First-principles data

At the r²SCAN ΔSCF level, an In atom (neighbours O at 2.01, 2.10, 2.15, 2.22 and 2.51 Å; nearest metal In at 3.15 Å; 2.44 Å from the defect) at an O vacancy (charge +2; the missing O was bonded to 3 In; nearest metals In at 2.1 Å, In at 2.2 Å, In at 2.4 Å, In at 2.8 Å and In at 3.3 Å) in amorphous-phase In2O3 (remark: not checked against measurements; a learned potential made the glass; without the cell's charged background, about 0.2 eV higher per unit of positive charge) shows a ΔBE(In 3d) relative to the In mean in the defect-free film of 0.59 eV.
At the rev-vdW-DF2 level, the reaction 3/2 [RhCl(CO)2]2(g) + 11/4 Si2H6(g) → Rh3Si4(s) + 3/2 SiCl2(g) + 6 CO(g) + 33/4 H2(g) (remark: this method missed its lab check, putting depositions too far uphill) shows a reaction energy from total electronic energies of -1.26 eV.
At the rev-vdW-DF2//r²SCAN+rVV10 level, the reaction O-Y(C5H5)2* + H2O → O-Y(C5H5)(OH)* + CpH (co-reactant's ligand exchange; following O-H* + YCp3 → O-Y(C5H5)2* + CpH; the grafted Y is bonded to one O and one OH of the surface) on OH-terminated α-cristobalite SiO2(101) with 4.9 OH nm⁻² as single silanols (simulation box cross-sectional area: 1.63 nm2) (remark: r2SCAN+rVV10 missed its lab check on barriers) shows an energy barrier relative to the adsorbed reactants of 0.85 eV, a TS energy relative to isolated reactants of -0.08 eV and a reverse activation energy relative to the adsorbed products of 0.25 eV.
According to HSE06+rVV10 on r²SCAN+rVV10 geometries, a single Bi atom on free-standing graphene with a V4 pore formed by removing a C atom together with its three nearest neighbours, 6 rim atoms each capped by one H (remark: the same calculation in r2SCAN+rVV10 missed its lab check) has an energy of the lowest-energy site referenced to the adatom on the pristine sheet of -0.29 eV.
According to DFT-r2SCAN, an O atom (bonded to 2 In, 1 Ga and 1 Zn; 3.89 Å from the defect) at an O vacancy (charge 0; the missing O was bonded to 1 In and 2 Zn; nearest metals Zn at 1.9 Å, Zn at 2.0 Å, Ga at 2.7 Å, In at 2.7 Å and Zn at 3.5 Å) in a-In–Ga–Zn–O with cation ratio In:Ga:Zn = 1:1:2 (remark: such values missed their lab check; a learned potential made the glass) has a ¹⁷O quadrupolar coupling constant C_Q of -1.89 MHz and an asymmetry η_Q of the quadrupole coupling tensor of 0.82.
According to one-shot HSE06 on r²SCAN+rVV10 orbitals and geometries, an isolated TiO2(101) slab of 6 cation layers cleaved from bulk anatase (I41/amd) (2×1 cell, bare, 2 La_Ti + 1 V_O per 39 Å² cell, dopants in the second cation layer) (remark: not checked against measurements) has a solution energy (taking up hexagonal La2O3 and giving off rutile TiO2) of 0.488 eV per La.
According to LAK on r²SCAN geometries, an O atom (bonded to 2 In and 1 Ga at 1.87 to 2.11 Å) in amorphous InGaO_x (In/Ga = 1/2) (non-defective cell, melt-quench realization 8) (remark: such values missed their lab check; a learned potential made the glass) has a ¹⁷O quadrupolar coupling constant C_Q of 5.03 MHz.
At the transition-state theory on r²SCAN+rVV10 level, Al_1 on Ir(100) (remark: this method missed its lab check on barriers) shows a hopping rate per path in the easiest direction at 25 °C of 9e-08 s⁻¹, a hopping rate per path in the easiest direction at 100 °C of 0.00093 s⁻¹, a hopping rate per path in the easiest direction at 250 °C of 35 s⁻¹ and a hopping rate per path in the easiest direction at 400 °C of 12000 s⁻¹.
At the DFT-r2SCAN level, interstitial oxygen in amorphous gallium zinc oxide (Ga:Zn = 1:1) (at a site where it rests at charge 0 as a peroxide ion, with O bonded to Zn at 1.96 Å, Zn at 2.07 Å, and O bonded to Zn at 2.03 Å, Zn at 2.16 Å, Zn at 2.19 Å, Zn at 2.42 Å, Fermi level at the conduction band minimum, against ½O2) (remark: a learned potential made the glass; not checked against measurements, and a related check on crystals missed; one site in one model; may include the glass's own relaxation) shows an E^f (q = 0) of 0.72 eV and an E^f (q = -2) of -2.04 eV.
According to r²SCAN with semicore states, a Zn atom (bonded to 4 O at 1.93 to 2.13 Å) in amorphous In-Zn oxide (In:Zn = 2:1) (defect-free, quenched sample 5) (remark: such values missed their lab check; a learned potential made the glass) has a QCC C_Q for Zn-67 of -22.4 MHz.
According to r²SCAN with HSE06 band edges, a Cu interstitial defect in ordered Ga0.875Al0.125As in #216 (ordered phase of the alloy, optimal growth conditions for incorporation, Cu chemical potential 0 eV relative to its elemental reference) (remark: a lower state may be missing; not checked against measurements) has a defect formation energy ΔH_D,q (q = +1, E_F = E_V) of 0.89 eV and a defect formation enthalpy with the Fermi energy at midgap of 1.63 eV.
According to optB88-vdW on rev-vdW-DF2 geometries, an ordered monolayer of the carboxylic acid C12H22O2 (R-COOH → RCOO* + H*, R = undec-10-enyl, H* on a surface anion) on bare anatase TiO2(101) (5.17 molecules per nm², 2 per cell) (remark: not checked against measurements) has a SAM formation energy per molecule vs the unfunctionalized surface and gas-phase precursor (negative if exothermic) of -2.44 eV.